{"compound": "gas-phase dissociative electron attachment e⁻ + Ir(dmae) → Ir⁻ + dmae", "system": "dmae: 2-dimethylaminoethoxo", "method": "PBE0-D3(BJ)//ωB97X-D3(BJ)", "remark": "not checked against measurements", "thermodynamic energy threshold E_thr at 0 K [eV]": 1.71}
{"compound": "the gas-phase dissociative electron attachment e⁻ + TaF4(OH) → TaF3(OH) + F⁻", "method": "ωB97M-V//ωB97X-D3(BJ)", "remark": "not checked against measurements", "thermodynamic energy threshold E_thr at 0 K [eV]": 2.66}
{"compound": "SiCl2⁻ + H2O⁺ ion-pair channel of gas-phase SiCl2(OH2) under electron impact", "method": "CCSD(T)//ωB97X-D3(BJ)", "remark": "not checked against measurements", "thermodynamic energy threshold E_thr at 0 K [eV]": 11.78}
{"compound": "gas-phase dissociative ionization e⁻ + GeHEt2 → GeHEt + C2H5⁺ + 2 e⁻", "method": "ωB97M-V//ωB97X-D3(BJ)", "remark": "not checked against measurements", "thermodynamic energy threshold E_thr at 0 K [eV]": 9.89}